HSE06 on r²SCAN geometries run on amorphous oxide with a metal composition of In:Ga:Zn = 1:3:2, O atom (neighbours Ga at 1.91 Å (which has 4 O), Ga at 1.95 Å (4 O), Zn at 2.01 Å (4 O), In at 2.29 Å (5 O); 2.62 Å from the defect) at an O vacancy (charge 0; the missing O was bonded to 2 In, 1 Ga and 1 Zn; nearest metals In at 1.4 Å, Ga at 1.6 Å, In at 2.5 Å, Zn at 2.6 Å and Ga at 3.7 Å) (remark: such values missed their lab check; a learned potential made the glass) finished: quadrupole coupling C_Q of ¹⁷O = -1.67 MHz, field-gradient asymmetry η = 0.81
transition-state theory on HSE06-D3(BJ)//r²SCAN+rVV10 run on a-Si3N4 with an areal density of 4.3 per nm² for NH2 and 4.3 per nm² for NH, bis(ethylbenzene)molybdenum adsorbed on a full inhibitor layer of acetylacetone (enol) (bound by Hacac + NH2* → C5H7O2* + NH3; 3.4 per nm²), less one molecule per cell,, supercell area 1.16 nm², p_gas = 10 Pa (remark: not checked against measurements; crowded by its periodic images; one patch of a glass that a learned potential made; the slab has a lower form; with estimated vibrations) finished: log10 of the equilibrium fractional coverage by the intact molecule, ignoring reactions (250 °C) = -6.9
transition-state theory on rev-vdW-DF2//r²SCAN+rVV10 run on clean copper (111) surface, reaction [C4H9O3P]H* + RuO4 → [C4H9O3P]ORuO2(OH)* at a full inhibitor layer of butylphosphonic acid (bound by BuPO3H2 → PC4H10O3* + ½ H2; 5.4 per nm²), supercell area 1.48 nm², p_gas = 10 Pa (remark: not checked against measurements; the adsorbed precursor is ionized, so this holds only at about one per cell; with estimated vibrations) finished: log10 of the net rate per site in s⁻¹, ignoring competing reactions (150 °C) = -7.4, log10 of the net rate per site in s⁻¹, ignoring competing reactions (250 °C) = -6.0, log10 of the net rate per site in s⁻¹, ignoring competing reactions (350 °C) = -5.0
PBEsol run on cobalt (P63/mmc), (0001) cleavage through a layer of substitutional Cd on Co sites, 4.78 Cd atoms/nm² (1 per 4 primitive surface cells), charge-neutral supercell, cleaved between atomic layers 1.98 Å apart, Cd on the relaxed cleavage surface finished: work function (of the face with Cd) = 4.55 eV
r²SCAN with semicore states run on amorphous In-Ga-Zn oxide (In:Ga:Zn = 5:1:6), O atom (bonded to 2 In and 2 Zn at 2.01 to 2.22 Å), defect-free, quenched sample 2 (remark: such values missed their lab check; a learned potential made the glass) finished: quadrupole coupling C_Q of ¹⁷O = -2.20 MHz
LAK on r²SCAN geometries run on amorphous InGaZnO4 of low density (4.75 g/cm³), O atom (bonded to 1 In and 2 Ga; 3.91 Å from the defect) at interstitial H (charge +1; as a hydroxyl; nearest metals Ga at 2.5 Å, In at 2.8 Å, In at 2.9 Å, In at 3.0 Å and In at 3.0 Å) (remark: such values missed their lab check; a learned potential made the glass; includes a lasting rearrangement of the glass) finished: quadrupole coupling C_Q of ¹⁷O = 4.77 MHz
r2SCAN run on amorphous oxide with a metal composition of In:Ga:Zn = 4:2:3, Zn atom (bonded to 4 O at 1.89 to 2.11 Å), melt-quench model no. 5, without defects (remark: such values missed their lab check; a learned potential made the glass) finished: quadrupole coupling C_Q of ⁶⁷Zn = -21.1 MHz, field-gradient asymmetry η = 0.71
ωB97M-V//ωB97X-D3(BJ) run on gaseous P(O)H2, name: dihydridooxophosphorus finished: P 3p share of the orbital emptied by vertical ionization = 44 %, O 2p share of the orbital emptied by vertical ionization = 34 %, P 3s share of the orbital emptied by vertical ionization = 9 %, H 1s share of the orbital emptied by vertical ionization = 9 %, share of the orbital emptied by vertical ionization that lies outside the free atoms' occupied shells = 4 %, root-mean-square radius of the orbital emptied by vertical ionization = 1.5 Å
r²SCAN on HSE06 geometries run on boron nitride (F-43m), native N interstitial, charge +1, spin 1, about D2d symmetry, nucleus: B with 4 N at 1.49 to 1.57 Å, 1.49 Å from the atom with the most spin, mean of 4 alike finished: quadrupole coupling eQVzz/h of ¹¹B = 1.10 MHz, net spin on the atom (in its Voronoi cell) = 0.030 electrons
optB86b-vdW on r²SCAN geometries run on Re (P63/mmc), Ru migration by the vacancy mechanism, on Re's site, paired with a vacancy of Re (remark: the same calculation in r2SCAN missed its lab check on differences between solutes) finished: activation energy of diffusion with equilibrium vacancies = 5.21 eV, activation energy of diffusion at a fixed vacancy concentration = 1.88 eV
harmonic transition-state theory on rev-vdW-DF2 run on bimolecular surface step Ir(CO)3(ad) + Al(CH3CH(CH2)CH3)3Cl(ad) → Ir(CH3CH(CH2)CH3)(CO)3(ad) + Al(CH3CH(CH2)CH3)2Cl(ad) on the Al/Ir-terminated (110) facet of IrAl (remark: this method missed its lab check on barriers; an adsorbate has partly split; the barrier may be far too high, as the path may not begin at the reactant's lowest pose; the path may not begin at the reactant's pose) finished: log10 of the backward rate constant in s⁻¹ (300 °C, per site at unit coverages) = -10.8
rev-vdW-DF2 run on single Zr adatom on a free-standing pristine 1H-NbS2 monolayer, at the top of the penetration barrier finished: distance from the sheet's mid-plane = 0.64 Å, Bader charge of Zr = 1.74 e, Hirshfeld moment of Zr = 0.00 μB, net spin moment = 0 μB, shortest Zr-S distance = 2.39 Å, shortest Zr-Nb distance = 2.84 Å
r²SCAN-D4//ωB97X-D3(BJ) run on gaseous MoF(OH)⁻, sextet, anion of: fluoro(hydroxo)molybdenum (remark: the doublet is spin-contaminated, so the true gap may differ much; a ground state's spin is unsure) finished: electronic energy of the doublet relative to the sextet = 0.59 eV
r2SCAN run on 4H-silicon carbide (P63mc), antisite C on the Si sublattice adjacent to Si-site P, polytype 4H, defect charge +1, Si position with 4-fold C coordination at 1.88-1.89 Å (remark: such values missed their lab check; the frozen core may make Si's shifts 10 to 20% too large) finished: initial-state Si 2p binding-energy shift from the perfect crystal (mean over 2 atoms 2.6 Å from the defect's centre) = 0.47 eV, initial-state Si 2p binding-energy shift from the perfect crystal (mean over 2 atoms 3.4 Å from the defect's centre) = 0.32 eV, initial-state Si 2p binding-energy shift from the perfect crystal (mean over 2 atoms 4.0 Å from the defect's centre) = 0.30 eV, initial-state Si 2p binding-energy shift from the perfect crystal (one atom 4.5 Å from the defect's centre) = 0.31 eV, initial-state Si 2p binding-energy shift from the perfect crystal (one atom 4.6 Å from the defect's centre) = 0.54 eV
RPBE run on pseudomorphic Pd overlayer on Pt(110) (remark: the same calculation in r2SCAN+rVV10 missed its lab check on wetting) finished: binding energy per atom of the first monolayer against free atoms (positive if bound) = 3.37 eV, energy per atom to bury the first monolayer under the substrate's top layer = 0.24 eV
CCSD(T)//ωB97X-D3(BJ) run on the gas-phase ion-pair formation e⁻ + CuCl(CO) → CuCl⁻ + CO⁺ + e⁻ (remark: not checked against measurements) finished: thermochemical threshold energy at 0 K = 14.56 eV
r²SCAN+rVV10 run on P4mm BaTiO3(001) ferroelectric capacitor with SrO-terminated SrMoO3(001) top and bottom electrodes in short circuit, ferroelectric thickness 17 cation layers, TiO2 terminal planes, cubic perovskite SrMoO3 contacts strained to match the film, ideally abrupt interfaces, one domain (remark: not checked against measurements) finished: lower principal strain of the electrode to fit the film (positive if tensile) = -0.4 %, higher principal strain of the electrode to fit the film (positive if tensile) = -0.4 %
ωB97X-D3(BJ) run on gaseous CFCl3⁻, doublet, much stretched, anion of: trichlorofluoromethane finished: lowest Hirshfeld spin population on one Cl atom = 0.09, highest Hirshfeld spin population on one Cl atom = 0.28
PBEsol ΔSCF on r²SCAN+rVV10 geometries run on bare RuAl(110) surface, Ru atom (in O3Ru; bonded to 3 O, and to 2 Ru of the surface) of reacted RuO4 (split into O2Ru (on Al and Ru) and 2 × O (on Al and Ru)), areal coverage of 1.00 per square nanometer (remark: its lab check passed, but had no case like this; other products may be lower; less sure for a transition metal in a compound) finished: core-level Ru 3d5/2 binding-energy shift (relative to the substrate's own line) = 2.09 eV
B2GP-PLYP-D3(BJ)//ωB97X-D3(BJ) run on gaseous CuCp(N2), name: (cyclopentadienyl)(dinitrogen)copper (remark: not checked against measurements; the ion is at best metastable) finished: adiabatic electron affinity = -0.26 eV, anion vertical detachment energy = 0.58 eV
HSE06 run on regular In-O bond near the a-Al2O3/a-InGaZnO4 interface, 3.3 Å into the amorphous InGaZnO4 from interface 2, total charge 0, reaction: In-O + HF → In-F + H-O (remark: one path at one site in one model; the start was held apart, and is no minimum; the start is hardly a minimum; a higher saddle may be missing; more than one step, with one saddle converged; the path dips below its start; not checked against measurements) finished: forward barrier = 0.02 eV
r2SCAN run on ScCoB4 (Pbam), geometry optimized at the r²SCAN level, axis convention c < a < b finished: product ρλ of resistivity and mean free path (constant mean free path, along a) = 18.4 ×10⁻¹⁶ Ω m², product ρλ of resistivity and mean free path (constant mean free path, along b) = 18.4 ×10⁻¹⁶ Ω m², product ρλ of resistivity and mean free path (constant mean free path, along c) = 21.3 ×10⁻¹⁶ Ω m², product ρλ of resistivity and mean free path (constant mean free path, from the conductivity's mean over directions) = 19.3 ×10⁻¹⁶ Ω m²
harmonic transition-state theory on RPBE//rev-vdW-DF2 run on Si3H8(ads) → SiH3SiH2(ads) + SiH3(ads) on NiSi2(111) with Si termination finished: log10 of the backward rate constant in s⁻¹ (300 °C, per site at unit coverages) = -5.1, log10 of the reaction probability per collision from the gas (300 °C) = -16.4
HSE06 run on tausonite (STO), Sr-site Fe (remark: this method missed its lab check on levels) finished: zero phonon line (hole capture at charge 0) = 2.05 eV, relaxation energy (hole capture at charge 0) = 1.07 eV, mean phonon energy (hole capture at charge 0) = 62 meV, lower bound on the Huang Rhys factor (hole capture at charge 0) = 17.3, classical barrier to nonradiative capture (hole capture at charge 0) = 0.22 eV, emission peak if radiative (hole capture at charge 0) = 0.98 eV
DD-RSH-CAM run on wurtzite beryllium oxide, Be-site Co (remark: the carriers may be the host's own; a charge may not be stable; this method missed its lab check) finished: highest stable charge = 2 e
LAK on r²SCAN geometries run on amorphous In-Ga oxide (In:Ga = 3:1), In atom (bonded to 6 O at 2.13 to 2.36 Å), defect-free, quenched sample 2 (remark: such values missed their lab check, which had only other elements; a learned potential made the glass) finished: quadrupole coupling C_Q of ¹¹⁵In = 187 MHz
r²SCAN on r²SCAN+rVV10 geometries run on amorphous silicon oxycarbide with 9% C and no H (modelled as Si42C10O64), reaction Si-O + H2O → Si-OH + H-O of one molecule with one Si-O bond, mean over 3 typical bonds (remark: barely checked against measurements; the glass is a bond-switching model; probably about 0.2 eV too low, to judge by coupled cluster on molecules; at some sites the attacked bond doesn't fully break; at some sites it includes the molecule's move from another atom, where it may react more easily) finished: activation barrier (from the molecule's lowest state beside the bond) = 1.57 eV
r2SCAN run on amorphous oxide with a metal composition of In:Ga:Zn = 1:3:6, O atom (bonded to 2 In and 1 Zn; 3.19 Å from the defect) at an O vacancy holding one H (charge +1; as H on metal; the missing O was bonded to 1 Ga and 3 Zn; nearest metals Ga at 1.7 Å, Zn at 2.1 Å, Zn at 2.4 Å, Zn at 2.8 Å and Zn at 3.3 Å) (remark: not checked against measurements; a learned potential made the glass; without the cell's charged background, about 0.2 eV higher per unit of positive charge; with the core hole its sign may differ) finished: initial-state O 1s binding-energy shift (relative to its element's mean in the defect-free film) = 0.04 eV, initial-state O 1s binding-energy shift (relative to the same atom without the defect) = 0.25 eV
HSE06 run on ordered Hf0.5Zr0.5O2 (Pc), Hf-site La, polar orthorhombic phase, Hf and Zr in alternate (001) planes, charge +1, spin 1, about C1 symmetry, nucleus: O with 2 Hf at 2.14 to 2.20 Å, 1 Zr at 2.28 Å and 1 O at 2.31 Å, with the most spin (remark: a lower, rearranged state exists; the defect's images may have set the spin's place) finished: isotropic ¹⁷O hyperfine coupling a = -28.1 MHz, axial ¹⁷O hyperfine coupling b (A∥ = a + 2b) = -48.0 MHz, quadrupole coupling eQVzz/h of ¹⁷O = -9.56 MHz, field-gradient asymmetry η = 0.05, net spin on the atom (in its Voronoi cell) = 0.608 electrons, net s spin on the atom (in its PAW sphere) = 0.011 electrons
r²SCAN + SOC run on SrAl2 (Imma), r2SCAN cell and atomic positions, with b > c > a finished: product ρλ of resistivity and mean free path (constant mean free path, along a) = 35.2 ×10⁻¹⁶ Ω m², product ρλ of resistivity and mean free path (constant mean free path, along b) = 83.2 ×10⁻¹⁶ Ω m², product ρλ of resistivity and mean free path (constant mean free path, along c) = 64.2 ×10⁻¹⁶ Ω m², product ρλ of resistivity and mean free path (constant mean free path, from the conductivity's mean over directions) = 53.5 ×10⁻¹⁶ Ω m²
PBEsol ΔSCF on r²SCAN+rVV10 geometries run on hydroxylated monoclinic HfO2(-111), with 2.3 terminal OH and 2.3 bridging OH per nm², O atom (in ClOS; bonded to S, and to Hf of the surface) of reacted SOCl2 (split into ClOS (on Hf and O) and Cl (on Hf)), coverage 0.76 per nm² (remark: its lab check passed, but had no case like this; other products may be lower) finished: core-level O 1s binding energy (from the vacuum level of the adsorbate-free surface, calibrated to one measured line) = 537.84 eV, core-level O 1s binding-energy shift (relative to the substrate's own line) = 2.49 eV
r²SCAN with HSE06 band edges run on beta-Ga2O3 (C2/m), Re on Ga's site, on the 4i site with 6 O neighbours at a mean 2.00 Å (remark: such peaks were too low in GaN) finished: emission peak if radiative (electron capture at charge +2) = 1.57 eV